hybrid DFT (HSE06) gives Y2In3Al3 (Pmmm) (remark: without LO-TO splitting) a top zone-centre optical mode of 256 cm⁻¹.

r2SCAN+SOC gives hexagonal TiPdAs (P-62m) a net magnetization of 0.2 μB per atom.

PET-OMat-S (machine-learned potential) predicts that rhombohedral InAlO3 (R3m) has an atomic volume of 11 Å³ per atom.

DFT (LDA) predicts that Cr2S3Se (P3m1) (at 4 GPa) (remark: doubtful: the gap is so narrow that the bands may be crossed or inverted) has a computed direct band gap of 0.632 eV.